DFT results

reactant complex of the gas-phase ligand exchange Mo(N(CH3)2)4 + SiH2I2 → Mo(N(CH3)2)3I + SiH2IN(CH3)2, multiplicity: singlet by ωB97X-V → length of the additional Mo-Si bond between the two reactants 2.93 Å, Mayer bond order for the additional inter-reactant Mo-Si bond 0.17, length of the additional Mo-H bond between the two reactants 1.93 Å, Mayer bond order for the additional inter-reactant Mo-H bond 0.31, overall charge on the first reactant's atoms by Hirshfeld (stockholder) partitioning 0.30 e